Relaxed structures from a DFT study of these cases:
- (cyclopentadienyl)trimethoxohafnium adsorbed on a full inhibitor layer of acetylacetone (enol) (bound by Hacac → C5H7O2* + ½ H2; 2.7 per nm²) on bare Cu(111)
- the reaction HfCp(OMe)3 → Hf(C5H5)(OMe)2* + OMe* (HfCp(OMe)3 = (cyclopentadienyl)trimethoxohafnium) at a full inhibitor layer of acetylacetone (enol) (bound by Hacac → C5H7O2* + ½ H2; 2.7 per nm²) on bare Cu(111)
- the reaction [C5H7O2]* + HfCp(OMe)3 → OMe* + [C5H7O2]Hf(C5H5)(OMe)2* (HfCp(OMe)3 = (cyclopentadienyl)trimethoxohafnium) at a full inhibitor layer of acetylacetone (enol) (bound by Hacac → C5H7O2* + ½ H2; 2.7 per nm²) on bare Cu(111)
- (cyclopentadienyl)trimethoxohafnium adsorbed on a full inhibitor layer of acetylacetone (enol) (bound by Hacac → C5H7O2* + ½ H2; 2.7 per nm²), less one molecule per cell, on bare Cu(111)
- the reaction HfCp(OMe)3 → Hf(C5H5)(OMe)2* + OMe* (HfCp(OMe)3 = (cyclopentadienyl)trimethoxohafnium) at a full inhibitor layer of acetylacetone (enol) (bound by Hacac → C5H7O2* + ½ H2; 2.7 per nm²), less one molecule per cell, on bare Cu(111)

They can include metastable forms and reference structures, such as a clean host or a free molecule. Learned potentials proposed many of the starting structures, and made any amorphous part.

A slab (C28Cu108H42HfO11), relaxed in r2SCAN+rVV10 with the first 54 atoms held:
190
Lattice="13.0813 0 0 -6.5407 11.3288 0 0 0 27.5" pbc="T T F"
Cu 2.907 0 6
Cu 7.267 0 6
Cu 11.628 0 6
Cu 0.727 1.259 6
Cu 5.087 1.259 6
Cu 9.448 1.259 6
Cu -1.454 2.518 6
Cu 2.907 2.518 6
Cu 7.267 2.518 6
Cu 0.727 3.776 6
Cu 5.087 3.776 6
Cu 9.448 3.776 6
Cu -1.454 5.035 6
Cu 2.907 5.035 6
Cu 7.267 5.035 6
Cu -3.634 6.294 6
Cu 0.727 6.294 6
Cu 5.087 6.294 6
Cu -1.454 7.553 6
Cu 2.907 7.553 6
Cu 7.267 7.553 6
Cu -3.634 8.811 6
Cu 0.727 8.811 6
Cu 5.087 8.811 6
Cu -5.814 10.07 6
Cu -1.453 10.07 6
Cu 2.907 10.07 6
Cu 1.454 0 8.055
Cu 5.814 0 8.055
Cu 10.174 0 8.055
Cu -0.727 1.259 8.055
Cu 3.634 1.259 8.055
Cu 7.994 1.259 8.055
Cu 1.454 2.518 8.055
Cu 5.814 2.518 8.055
Cu 10.174 2.518 8.055
Cu -0.727 3.776 8.055
Cu 3.634 3.776 8.055
Cu 7.994 3.776 8.055
Cu -2.907 5.035 8.055
Cu 1.454 5.035 8.055
Cu 5.814 5.035 8.055
Cu -0.727 6.294 8.055
Cu 3.634 6.294 8.055
Cu 7.994 6.294 8.055
Cu -2.907 7.553 8.055
Cu 1.454 7.553 8.055
Cu 5.814 7.553 8.055
Cu -5.087 8.811 8.055
Cu -0.727 8.811 8.055
Cu 3.634 8.811 8.055
Cu -2.907 10.07 8.055
Cu 1.454 10.07 8.055
Cu 5.814 10.07 8.055
Cu 2.167 1.243 10.122
Cu 6.542 1.255 10.092
Cu 10.897 1.261 10.103
Cu -0.019 2.496 10.113
Cu 4.341 2.503 10.111
Cu 8.703 2.497 10.096
Cu -2.165 3.768 10.135
Cu 2.176 3.752 10.083
Cu 6.536 3.763 10.12
Cu -0.017 5.04 10.099
Cu 4.363 5.016 10.079
Cu 8.695 5.013 10.091
Cu -2.177 6.281 10.089
Cu 2.156 6.284 10.103
Cu 6.544 6.273 10.12
Cu -0.012 7.545 10.1
Cu 4.356 7.542 10.066
Cu 8.703 7.55 10.114
Cu -2.188 8.798 10.144
Cu 2.175 8.798 10.077
Cu 6.549 8.792 10.135
Cu -4.373 10.057 10.096
Cu -0.026 10.061 10.107
Cu 4.351 10.058 10.069
Cu -6.532 11.325 10.133
Cu -2.192 11.3 10.102
Cu 2.177 11.307 10.079
Cu 0.733 3.797 12.044
Cu 5.1 1.239 12.083
Cu 9.425 1.219 12.114
Cu 9.436 3.74 12.095
Cu 5.029 3.772 12.128
Cu 2.903 5.027 12.107
Cu 5.018 6.292 12.07
Cu 9.44 6.25 12.058
Cu -1.475 7.575 12.143
Cu 2.914 7.56 12.118
Cu -3.652 8.738 12.143
Cu 0.773 8.823 12.092
Cu 5.052 8.796 12.107
Cu 2.901 10.053 12.126
Cu -3.598 11.313 12.1
Cu 0.748 11.315 12.126
Cu 5.044 11.276 12.09
Cu 0.68 1.259 12.184
Cu 2.921 2.51 12.178
Cu 7.272 2.455 12.175
Cu 11.58 2.491 12.215
Cu -1.497 4.978 12.196
Cu 7.252 5 12.178
Cu 0.807 6.298 12.169
Cu 7.231 7.532 12.214
Cu -1.414 10.082 12.208
Cu 7.2 10.051 12.182
O -0.682 6.349 13.508
O -4.397 10.113 13.664
O 6.593 3.65 13.823
O 1.864 1.903 13.876
O 7.12 6.361 13.944
O -0.908 2.162 14.11
O -1.626 9.652 14.144
H 4.464 6.369 14.727
H 4.547 11.078 14.712
H 4.5 8.721 14.829
H 3.823 3.329 14.922
C -0.441 6.633 14.879
H -3.81 7.506 14.914
C -4.388 10.393 14.934
H 0.349 0.177 14.977
H 7.592 1.575 15.032
C 1.845 2.551 14.986
C 7.117 3.641 14.997
H -2.172 4.341 15.028
C 7.739 6.05 15.017
H 0.133 7.56 14.977
C -0.622 2.9 15.1
H 2.839 5.732 15.075
H 9.644 0.555 15.344
H 0.126 5.815 15.333
C -1.93 10.063 15.296
H -1.39 6.752 15.414
H 6.706 9.81 15.378
C 3.711 6.236 15.505
C -5.727 10.682 15.526
C 3.185 2.773 15.62
C 0.69 3.047 15.595
C 7.687 4.768 15.592
C 3.948 11.242 15.606
C 7.134 2.318 15.696
C 8.564 7.119 15.658
C 3.824 8.738 15.675
C -3.241 10.414 15.707
H 3.655 1.796 15.769
C -1.757 3.632 15.755
H 0.121 10.326 15.832
H 6.106 1.983 15.862
H 7.923 7.957 15.941
H 10.521 2.927 15.985
C 3.286 7.527 16.124
C 3.44 9.971 16.203
H 4.11 5.583 16.287
C -0.834 10.12 16.319
H 11.084 0.448 16.352
H 0.82 3.618 16.505
H 8.18 4.632 16.545
H 9.108 6.771 16.535
H 7.661 2.343 16.649
H 3.122 3.305 16.567
H -5.678 10.924 16.586
H -1.46 4.17 16.654
H -3.365 10.683 16.749
H -0.753 9.148 16.82
O 2.423 7.444 17.059
H -1.025 10.854 17.1
O 2.658 10.103 17.206
H 0.525 5.794 17.695
H -1.15 6.247 18.09
H 8.189 0.775 18.463
C -0.113 6.271 18.451
H 5.017 8.491 18.596
O 0.286 7.583 18.686
Hf 1.829 8.769 18.661
H 6.513 0.915 19.045
O 0.759 10.349 19.074
C 7.468 0.395 19.199
H -0.065 5.673 19.371
H 3.687 6.31 19.409
C 4.26 8.46 19.367
C 3.562 7.309 19.796
H 4.074 10.596 19.969
C 3.765 9.569 20.091
H 7.831 0.662 20.202
C 2.623 7.707 20.776
C 2.752 9.106 20.96
H 1.919 7.063 21.281
H 2.154 9.715 21.62

A slab (C28Cu108H42HfO11), relaxed in r2SCAN+rVV10 with the first 54 atoms held:
190
Lattice="13.0813 0 0 -6.5407 11.3288 0 0 0 27.5" pbc="T T F"
Cu 2.907 0 6
Cu 7.267 0 6
Cu 11.628 0 6
Cu 0.727 1.259 6
Cu 5.087 1.259 6
Cu 9.448 1.259 6
Cu -1.454 2.518 6
Cu 2.907 2.518 6
Cu 7.267 2.518 6
Cu 0.727 3.776 6
Cu 5.087 3.776 6
Cu 9.448 3.776 6
Cu -1.454 5.035 6
Cu 2.907 5.035 6
Cu 7.267 5.035 6
Cu -3.634 6.294 6
Cu 0.727 6.294 6
Cu 5.087 6.294 6
Cu -1.454 7.553 6
Cu 2.907 7.553 6
Cu 7.267 7.553 6
Cu -3.634 8.811 6
Cu 0.727 8.811 6
Cu 5.087 8.811 6
Cu -5.814 10.07 6
Cu -1.453 10.07 6
Cu 2.907 10.07 6
Cu 1.454 0 8.055
Cu 5.814 0 8.055
Cu 10.174 0 8.055
Cu -0.727 1.259 8.055
Cu 3.634 1.259 8.055
Cu 7.994 1.259 8.055
Cu 1.454 2.518 8.055
Cu 5.814 2.518 8.055
Cu 10.174 2.518 8.055
Cu -0.727 3.776 8.055
Cu 3.634 3.776 8.055
Cu 7.994 3.776 8.055
Cu -2.907 5.035 8.055
Cu 1.454 5.035 8.055
Cu 5.814 5.035 8.055
Cu -0.727 6.294 8.055
Cu 3.634 6.294 8.055
Cu 7.994 6.294 8.055
Cu -2.907 7.553 8.055
Cu 1.454 7.553 8.055
Cu 5.814 7.553 8.055
Cu -5.087 8.811 8.055
Cu -0.727 8.811 8.055
Cu 3.634 8.811 8.055
Cu -2.907 10.07 8.055
Cu 1.454 10.07 8.055
Cu 5.814 10.07 8.055
Cu 4.36 0.001 10.097
Cu 2.163 1.243 10.094
Cu 6.534 1.246 10.103
Cu 10.902 1.246 10.093
Cu 0.002 2.505 10.117
Cu 4.372 2.512 10.124
Cu 8.71 2.526 10.12
Cu 2.173 3.776 10.14
Cu 6.521 3.757 10.114
Cu 10.896 3.756 10.126
Cu -0.001 5.006 10.112
Cu 8.735 5.015 10.108
Cu -2.187 6.28 10.097
Cu 2.187 6.267 10.092
Cu 6.511 6.289 10.098
Cu -0.02 7.536 10.091
Cu 4.362 7.529 10.1
Cu 8.718 7.529 10.093
Cu -2.188 8.786 10.098
Cu 2.169 8.795 10.064
Cu 6.529 8.801 10.075
Cu -4.367 10.056 10.069
Cu -0.009 10.071 10.099
Cu 4.355 10.071 10.103
Cu 2.154 11.311 10.088
Cu 6.527 11.319 10.104
Cu 4.356 5.03 10.179
Cu 0.779 1.199 12.14
Cu 9.432 1.196 12.062
Cu 2.896 2.462 12.101
Cu 7.282 2.549 12.144
Cu 11.583 2.504 12.12
Cu -1.427 5.006 12.099
Cu 7.262 5.05 12.063
Cu 0.731 6.32 12.078
Cu 9.383 6.316 12.139
Cu 2.897 7.582 12.065
Cu 7.272 7.57 12.115
Cu -3.656 8.819 12.12
Cu 0.719 8.793 12.118
Cu 5.088 8.816 12.114
Cu -1.483 10.024 12.114
Cu 2.887 10.034 12.124
Cu 7.275 10.022 12.105
Cu -3.647 11.279 12.119
Cu 5.023 1.196 12.175
Cu 0.728 3.729 12.193
Cu 5.05 3.764 12.199
Cu 9.43 3.772 12.217
Cu 2.87 5.017 12.207
Cu 5.116 6.37 12.25
Cu -1.448 7.573 12.168
Cu 0.732 11.244 12.174
Cu 5.049 11.247 12.173
O 6.567 1.272 13.49
O 12.311 1.22 13.638
O -2.176 6.162 13.638
O 0.178 3.864 14.106
O 2.645 5.601 14.142
O 9.813 3.491 14.185
O 5.07 4.018 14.196
C 4.861 6.372 14.541
C 5.561 5.128 14.555
C 3.437 6.463 14.615
H 4.126 1.807 14.683
H 7.529 4.316 14.708
C 6.697 1.149 14.894
C 12.417 1.141 14.934
H 2.385 1.943 14.881
C -2.158 6.199 14.935
H 1.919 7.949 14.877
H 7.458 6.069 15.031
H 5.407 7.211 14.96
H -2.053 8.317 15.026
H 6.026 10.358 15.041
H -4.472 10.855 14.952
H 8.082 8.535 15.108
H 7.739 0.932 15.154
C 6.941 5.118 15.155
H 6.065 0.333 15.255
C 0.189 3.467 15.299
H -0.524 7.497 15.257
H 4.405 10.982 15.268
C 3.324 1.85 15.429
H 6.383 2.079 15.381
C 10 3.894 15.363
C 2.836 7.619 15.37
C -1.59 7.45 15.512
H 3.526 8.459 15.46
C 5.456 11.162 15.521
C -0.208 2.173 15.729
C -2.593 5.168 15.749
C -3.894 10.809 15.868
H 3.51 2.734 16.036
H 0.513 5.451 16.014
H 9.822 1.913 16.143
H 6.844 4.92 16.229
C -4.765 8.485 16.175
C 3.363 0.616 16.264
C 0.68 4.429 16.347
H 2.575 7.279 16.378
H -4.276 7.538 16.408
H -0.222 9.71 16.428
C 9.631 2.935 16.467
H 1.761 4.296 16.454
H -1.716 7.522 16.589
C -3.906 9.633 16.614
H 5.593 11.121 16.601
H 8.558 3.024 16.662
H 7.377 8.511 16.739
H -0.152 1.977 16.793
H -2.506 5.34 16.815
O 4.084 0.658 17.314
H 0.214 4.254 17.317
H 10.164 3.139 17.395
H 7.063 0.715 17.528
C -0.028 9.885 17.476
O -3.245 9.465 17.695
C 0.375 11.112 18.053
H -0.473 7.908 18.414
C -0.162 8.937 18.519
H 4.403 2.733 18.838
Hf -1.971 10.669 18.954
C 0.483 10.925 19.45
H -3.766 7.876 19.732
C 0.152 9.58 19.739
C 4.648 2.358 19.841
O 4.376 0.997 19.947
H 5.711 2.566 20.03
H 7.275 0.355 20.176
O -2.833 9.611 20.33
H 4.061 2.919 20.575
C -3.311 8.338 20.619
H 0.109 9.134 20.72
H -2.501 7.683 20.969
H -4.067 8.386 21.409

A slab (C28Cu108H42HfO11), relaxed in r2SCAN+rVV10 with the first 54 atoms held:
190
Lattice="13.0813 0 0 -6.5407 11.3288 0 0 0 27.5" pbc="T T F"
Cu 2.907 0 6
Cu 7.267 0 6
Cu 11.628 0 6
Cu 0.727 1.259 6
Cu 5.087 1.259 6
Cu 9.448 1.259 6
Cu -1.454 2.518 6
Cu 2.907 2.518 6
Cu 7.267 2.518 6
Cu 0.727 3.776 6
Cu 5.087 3.776 6
Cu 9.448 3.776 6
Cu -1.454 5.035 6
Cu 2.907 5.035 6
Cu 7.267 5.035 6
Cu -3.634 6.294 6
Cu 0.727 6.294 6
Cu 5.087 6.294 6
Cu -1.454 7.553 6
Cu 2.907 7.553 6
Cu 7.267 7.553 6
Cu -3.634 8.811 6
Cu 0.727 8.811 6
Cu 5.087 8.811 6
Cu -5.814 10.07 6
Cu -1.453 10.07 6
Cu 2.907 10.07 6
Cu 1.454 0 8.055
Cu 5.814 0 8.055
Cu 10.174 0 8.055
Cu -0.727 1.259 8.055
Cu 3.634 1.259 8.055
Cu 7.994 1.259 8.055
Cu 1.454 2.518 8.055
Cu 5.814 2.518 8.055
Cu 10.174 2.518 8.055
Cu -0.727 3.776 8.055
Cu 3.634 3.776 8.055
Cu 7.994 3.776 8.055
Cu -2.907 5.035 8.055
Cu 1.454 5.035 8.055
Cu 5.814 5.035 8.055
Cu -0.727 6.294 8.055
Cu 3.634 6.294 8.055
Cu 7.994 6.294 8.055
Cu -2.907 7.553 8.055
Cu 1.454 7.553 8.055
Cu 5.814 7.553 8.055
Cu -5.087 8.811 8.055
Cu -0.727 8.811 8.055
Cu 3.634 8.811 8.055
Cu -2.907 10.07 8.055
Cu 1.454 10.07 8.055
Cu 5.814 10.07 8.055
Cu 4.361 0.006 10.096
Cu 2.16 1.245 10.087
Cu 10.903 1.25 10.089
Cu 6.539 1.254 10.107
Cu 0.004 2.515 10.118
Cu 4.375 2.511 10.116
Cu 8.71 2.529 10.127
Cu 2.173 3.787 10.146
Cu 6.53 3.762 10.123
Cu 10.895 3.763 10.127
Cu 0.004 5.021 10.133
Cu 4.347 5.022 10.115
Cu 8.737 5.018 10.115
Cu -2.188 6.285 10.098
Cu 2.185 6.272 10.121
Cu 6.538 6.287 10.065
Cu -0.013 7.53 10.108
Cu 4.343 7.549 10.085
Cu 8.718 7.535 10.099
Cu -2.186 8.791 10.095
Cu 2.172 8.789 10.082
Cu 6.53 8.803 10.076
Cu -4.367 10.059 10.067
Cu -0.008 10.076 10.09
Cu 4.361 10.077 10.107
Cu 2.157 11.313 10.086
Cu 6.527 11.322 10.106
Cu 0.777 1.202 12.138
Cu 9.43 1.205 12.06
Cu 2.897 2.456 12.08
Cu 11.583 2.514 12.108
Cu -1.43 5.005 12.109
Cu 7.255 5.062 12.096
Cu 0.725 6.334 12.142
Cu 5.129 6.344 12.067
Cu 9.38 6.323 12.141
Cu 2.925 7.586 12.123
Cu 7.257 7.559 12.136
Cu -3.663 8.824 12.115
Cu 0.709 8.824 12.102
Cu 5.091 8.801 12.133
Cu -1.487 10.035 12.11
Cu 2.89 10.046 12.125
Cu 7.27 10.024 12.103
Cu -3.647 11.285 12.116
Cu 5.026 1.212 12.173
Cu 7.276 2.558 12.177
Cu 0.737 3.737 12.204
Cu 5.097 3.782 12.169
Cu 9.423 3.78 12.225
Cu 2.923 5.027 12.223
Cu -1.458 7.584 12.163
Cu 0.729 11.268 12.162
Cu 5.052 11.251 12.176
O 6.542 1.253 13.528
O 12.28 1.261 13.641
O -2.197 6.171 13.638
O 4.241 4.472 13.922
O 2.188 6.381 13.855
O 0.323 3.861 14.145
O 9.673 3.541 14.206
H 2.36 1.971 14.648
H 6.652 4.459 14.788
C 6.635 0.958 14.906
C 12.234 1.23 14.941
H 4.112 1.983 14.855
C 4.649 5.172 14.912
C -2.35 6.283 14.923
C 2.773 6.82 14.909
H -2.365 8.402 14.935
H 1.718 8.672 14.866
H -4.725 10.98 14.857
H 7.675 8.709 15.004
H 5.639 10.445 15.115
H 5.923 0.169 15.169
H 7.648 0.62 15.158
H 4.071 11.216 15.17
C 0.15 3.498 15.336
H -0.81 7.682 15.286
C 3.159 1.93 15.392
C 9.753 4.004 15.372
C 3.956 6.275 15.425
H 6.403 1.846 15.504
C -1.883 7.582 15.484
C 5.107 11.313 15.519
C 5.928 4.737 15.563
C 2.135 7.983 15.608
C -2.877 5.299 15.738
C -0.4 2.258 15.751
C -4.175 10.908 15.788
H 3.109 2.803 16.045
C 7.95 8.607 16.056
C 3.117 0.682 16.21
H 9.525 2.062 16.233
H 5.727 3.843 16.163
H 0.058 5.424 16.23
H 6.353 5.506 16.209
H 1.309 7.623 16.23
H 8.443 7.646 16.216
H 1.646 4.678 16.284
H 4.384 6.766 16.289
H 2.832 8.512 16.256
C 0.577 4.478 16.398
C 9.299 3.097 16.488
H -2.085 7.691 16.548
C -4.251 9.726 16.525
H -0.528 9.715 16.54
H 8.213 3.181 16.59
H 5.136 11.297 16.607
H 7.036 8.606 16.659
H -0.483 2.099 16.818
H -2.91 5.533 16.796
O 3.804 0.696 17.283
H 9.751 3.354 17.445
H 0.378 4.126 17.409
O -3.627 9.532 17.626
C -0.387 9.894 17.595
H 6.713 0.72 17.656
C -0.009 11.124 18.182
H -0.894 7.927 18.522
C -0.581 8.955 18.635
H 3.707 2.76 18.839
Hf -2.402 10.699 18.957
H -4.237 7.893 19.615
C 0.019 10.949 19.585
C 3.971 2.402 19.843
O 3.843 1.019 19.931
C -0.333 9.607 19.865
H 5 2.72 20.056
H 6.773 0.384 20.317
O -3.328 9.617 20.278
C -3.779 8.324 20.516
H 3.311 2.889 20.57
H -2.955 7.667 20.827
H -0.433 9.17 20.846
H -4.527 8.323 21.316

A slab (C23Cu108H35HfO9), relaxed in r2SCAN+rVV10 with the first 54 atoms held:
176
Lattice="13.0813 0 0 -6.5407 11.3288 0 0 0 25" pbc="T T F"
Cu 2.907 0 6
Cu 7.267 0 6
Cu 11.628 0 6
Cu 0.727 1.259 6
Cu 5.087 1.259 6
Cu 9.448 1.259 6
Cu -1.454 2.518 6
Cu 2.907 2.518 6
Cu 7.267 2.518 6
Cu 0.727 3.776 6
Cu 5.087 3.776 6
Cu 9.448 3.776 6
Cu -1.454 5.035 6
Cu 2.907 5.035 6
Cu 7.267 5.035 6
Cu -3.634 6.294 6
Cu 0.727 6.294 6
Cu 5.087 6.294 6
Cu -1.454 7.553 6
Cu 2.907 7.553 6
Cu 7.267 7.553 6
Cu -3.634 8.811 6
Cu 0.727 8.811 6
Cu 5.087 8.811 6
Cu -5.814 10.07 6
Cu -1.453 10.07 6
Cu 2.907 10.07 6
Cu 1.454 0 8.056
Cu 5.814 0 8.056
Cu 10.174 0 8.056
Cu -0.727 1.259 8.056
Cu 3.634 1.259 8.056
Cu 7.994 1.259 8.056
Cu 1.454 2.518 8.056
Cu 5.814 2.518 8.056
Cu 10.174 2.518 8.056
Cu -0.727 3.776 8.056
Cu 3.634 3.776 8.056
Cu 7.994 3.776 8.056
Cu -2.907 5.035 8.056
Cu 1.454 5.035 8.056
Cu 5.814 5.035 8.056
Cu -0.727 6.294 8.056
Cu 3.634 6.294 8.056
Cu 7.994 6.294 8.056
Cu -2.907 7.553 8.056
Cu 1.454 7.553 8.056
Cu 5.814 7.553 8.056
Cu -5.087 8.811 8.056
Cu -0.727 8.811 8.056
Cu 3.634 8.811 8.056
Cu -2.907 10.07 8.056
Cu 1.454 10.07 8.056
Cu 5.814 10.07 8.056
Cu 8.724 0.002 10.104
Cu 2.172 1.242 10.108
Cu 6.542 1.252 10.098
Cu 10.895 1.257 10.118
Cu -0.025 2.509 10.108
Cu 4.358 2.505 10.065
Cu 8.717 2.5 10.123
Cu 10.893 3.747 10.117
Cu 2.166 3.763 10.089
Cu 6.54 3.761 10.092
Cu 0.016 5.029 10.12
Cu 4.359 5.04 10.103
Cu 8.712 5.031 10.11
Cu -2.211 6.279 10.096
Cu 2.162 6.281 10.092
Cu 6.505 6.278 10.12
Cu 0.009 7.517 10.108
Cu 4.363 7.528 10.09
Cu 8.726 7.529 10.128
Cu -2.192 8.807 10.093
Cu 2.17 8.801 10.06
Cu 6.543 8.823 10.112
Cu -4.378 10.057 10.131
Cu -0.019 10.053 10.096
Cu 4.346 10.05 10.069
Cu -2.194 11.304 10.095
Cu 6.546 11.312 10.118
Cu 2.896 0.054 12.142
Cu 0.73 1.218 12.111
Cu 5.084 1.255 12.098
Cu 7.217 2.447 12.141
Cu 2.937 2.517 12.103
Cu 0.769 3.779 12.132
Cu 5.041 3.754 12.093
Cu 9.482 3.787 12.107
Cu -1.445 5.038 12.066
Cu 2.911 5.025 12.113
Cu 7.199 5.065 12.099
Cu -1.428 7.526 12.072
Cu 2.886 7.549 12.077
Cu 7.239 7.542 12.083
Cu -3.658 8.746 12.125
Cu 0.737 8.798 12.114
Cu 5.049 8.797 12.096
Cu -1.398 10.049 12.148
Cu 2.891 10.02 12.109
Cu 0.721 11.295 12.126
Cu 5.063 11.252 12.071
Cu 9.417 1.168 12.196
Cu 11.603 2.491 12.201
Cu 0.748 6.29 12.269
Cu 5.02 6.291 12.283
Cu 9.446 6.276 12.257
Cu 7.246 10.038 12.269
O 7.93 3.751 13.592
O -2.899 10.039 13.624
O 0.087 2.509 13.707
O 10.426 1.924 13.946
O 1.021 6.006 14.292
O 9.566 6.054 14.304
O -5.738 10.24 14.319
O 4.933 6.51 14.381
H 6.99 6.671 14.382
H -0.637 4.809 14.593
H 1.547 9.513 14.621
Hf 2.917 6.648 14.818
H 7.04 1.715 14.946
H 5.786 2.934 14.912
C 7.751 3.715 14.879
C 6.118 7.036 14.941
H 6.125 8.129 14.893
H -0.943 8.931 14.921
C -2.789 9.957 14.915
H 2.138 1.582 15.05
C 0.117 2.191 14.958
H 4.19 9.527 14.972
C 10.772 1.622 15.132
C -0.093 5.634 15.073
H -0.798 10.664 15.095
H -0.794 6.472 15.166
C 6.765 2.696 15.347
H 9 0.48 15.428
C 9.266 5.641 15.448
C 2.08 8.974 15.393
C -1.392 9.801 15.415
H 1.865 3.253 15.523
C -5.238 10.127 15.463
C 1.457 2.239 15.605
C 3.48 8.985 15.584
C -1.017 1.798 15.661
C 8.398 4.557 15.761
C -3.86 10.001 15.783
O 3.073 4.999 15.859
C 9.711 1.049 16.026
H 6.238 6.712 15.983
H 0.225 5.307 16.072
H -2.871 7.354 16.317
H 5.885 10.315 16.329
H 6.681 2.651 16.433
H 5.053 4.717 16.375
C 1.514 8.103 16.354
H 9.172 1.872 16.504
H 0.469 7.862 16.457
H -1.333 9.692 16.497
C -3.202 6.365 16.626
C 6.903 10.108 16.648
H -0.88 1.531 16.7
H 1.429 1.935 16.652
C 4.039 4.517 16.743
C 3.776 8.128 16.672
H 10.127 0.411 16.805
H 8.193 4.401 16.813
H -3.625 9.924 16.838
H 3.927 3.432 16.859
H -2.338 5.798 16.987
C 2.561 7.586 17.145
H 4.757 7.912 17.064
H 6.942 9.126 17.129
H -5.872 10.842 17.397
H 9.176 6.449 17.457
H 3.935 4.975 17.737
H 2.455 6.868 17.945

A slab (C23Cu108H35HfO9), relaxed in r2SCAN+rVV10 with the first 54 atoms held:
176
Lattice="13.0813 0 0 -6.5407 11.3288 0 0 0 25" pbc="T T F"
Cu 2.907 0 6
Cu 7.267 0 6
Cu 11.628 0 6
Cu 0.727 1.259 6
Cu 5.087 1.259 6
Cu 9.448 1.259 6
Cu -1.454 2.518 6
Cu 2.907 2.518 6
Cu 7.267 2.518 6
Cu 0.727 3.776 6
Cu 5.087 3.776 6
Cu 9.448 3.776 6
Cu -1.454 5.035 6
Cu 2.907 5.035 6
Cu 7.267 5.035 6
Cu -3.634 6.294 6
Cu 0.727 6.294 6
Cu 5.087 6.294 6
Cu -1.454 7.553 6
Cu 2.907 7.553 6
Cu 7.267 7.553 6
Cu -3.634 8.811 6
Cu 0.727 8.811 6
Cu 5.087 8.811 6
Cu -5.814 10.07 6
Cu -1.453 10.07 6
Cu 2.907 10.07 6
Cu 1.454 0 8.056
Cu 5.814 0 8.056
Cu 10.174 0 8.056
Cu -0.727 1.259 8.056
Cu 3.634 1.259 8.056
Cu 7.994 1.259 8.056
Cu 1.454 2.518 8.056
Cu 5.814 2.518 8.056
Cu 10.174 2.518 8.056
Cu -0.727 3.776 8.056
Cu 3.634 3.776 8.056
Cu 7.994 3.776 8.056
Cu -2.907 5.035 8.056
Cu 1.454 5.035 8.056
Cu 5.814 5.035 8.056
Cu -0.727 6.294 8.056
Cu 3.634 6.294 8.056
Cu 7.994 6.294 8.056
Cu -2.907 7.553 8.056
Cu 1.454 7.553 8.056
Cu 5.814 7.553 8.056
Cu -5.087 8.811 8.056
Cu -0.727 8.811 8.056
Cu 3.634 8.811 8.056
Cu -2.907 10.07 8.056
Cu 1.454 10.07 8.056
Cu 5.814 10.07 8.056
Cu 8.731 0.004 10.112
Cu 2.188 1.242 10.086
Cu 6.544 1.249 10.103
Cu 10.9 1.26 10.131
Cu -0.021 2.522 10.116
Cu 4.361 2.503 10.067
Cu 8.724 2.499 10.12
Cu 10.896 3.749 10.112
Cu 2.158 3.765 10.113
Cu 6.547 3.761 10.092
Cu 0.019 5.028 10.131
Cu 4.347 5.024 10.075
Cu 8.713 5.032 10.115
Cu -2.212 6.289 10.093
Cu 2.163 6.285 10.127
Cu 6.53 6.271 10.085
Cu 0.007 7.519 10.107
Cu 4.348 7.546 10.072
Cu 8.719 7.537 10.125
Cu -2.186 8.824 10.118
Cu 2.172 8.803 10.079
Cu 6.535 8.811 10.087
Cu -4.37 10.061 10.102
Cu -0.025 10.055 10.113
Cu 4.346 10.056 10.077
Cu -2.185 11.299 10.126
Cu 6.536 11.308 10.083
Cu 0.73 1.206 12.044
Cu -1.47 5.054 12.046
Cu 2.919 0.036 12.147
Cu 5.082 1.262 12.109
Cu 7.226 2.443 12.135
Cu 2.927 2.5 12.108
Cu 5.043 3.76 12.083
Cu 9.483 3.788 12.1
Cu 2.922 5.026 12.134
Cu 7.183 5.077 12.12
Cu 5.046 6.294 12.107
Cu -1.446 7.55 12.073
Cu 2.912 7.545 12.124
Cu 7.198 7.534 12.087
Cu -3.627 8.766 12.116
Cu 0.747 8.797 12.107
Cu 5.055 8.783 12.128
Cu 2.905 10.026 12.127
Cu 0.745 11.296 12.119
Cu 5.098 11.254 12.093
Cu 9.452 1.178 12.212
Cu 11.636 2.493 12.22
Cu 0.784 3.752 12.196
Cu 9.425 6.288 12.243
Cu 7.215 10.029 12.157
Cu 0.744 6.291 12.267
Cu -1.433 10.055 12.266
O 7.949 3.727 13.58
O -4.359 10.013 13.664
O -0.095 3.196 13.937
O 10.479 1.957 13.969
O 9.184 6.282 14.283
O -1.521 10.401 14.297
O 0.546 6.184 14.392
H 5.235 4.513 14.478
H -1.364 5.394 14.492
H -1.279 7.18 14.498
H 2.061 1.526 14.754
H 3.677 8.685 14.793
H 7.606 1.516 14.907
C 0.158 2.423 14.92
C 7.877 3.621 14.873
C -0.797 6.259 14.857
H 1.044 9.134 14.938
C 10.954 1.424 15.033
H 6.128 2.436 15.01
C -4.428 9.9 14.954
H 7.074 8.499 15.071
H 6.55 10.173 15.11
H 2.89 11.268 15.074
H 2.131 3.221 15.214
H 5.437 6.128 15.166
C 4.923 5.167 15.305
O 3.537 5.323 15.281
C 1.579 2.295 15.375
C 7.165 2.406 15.365
C 8.984 5.812 15.427
C -2.031 10.486 15.439
C -0.832 1.635 15.525
C 7.318 9.486 15.484
C 8.38 4.564 15.745
C 3.054 8.498 15.66
C 1.661 8.739 15.737
C 10.049 0.492 15.783
Hf 1.956 6.265 15.818
C -3.368 10.167 15.799
H -0.839 6.248 15.955
H 5.248 4.717 16.251
H -3.138 7.535 16.275
H -0.099 10.916 16.281
H -0.544 1.068 16.402
H 9.383 1.075 16.426
H 1.653 1.983 16.417
H 4.059 11.121 16.411
H 7.177 2.319 16.451
C -3.692 6.662 16.612
H 7.29 9.449 16.572
C -1.148 10.997 16.555
H 5.158 0.724 16.724
H 8.269 4.349 16.801
C 3.474 7.952 16.898
H -3.586 10.153 16.861
C 1.219 8.327 17.018
O 1.174 5.082 17.117
H 8.496 7 17.146
H 4.48 7.641 17.142
H -3.097 6.081 17.32
H 0.201 8.361 17.38
H -1.334 10.473 17.494
C 2.342 7.843 17.736
H -0.547 4.349 17.949
C 0.428 4.754 18.244
H 2.326 7.434 18.736
H 0.944 3.993 18.839
H 0.259 5.632 18.883
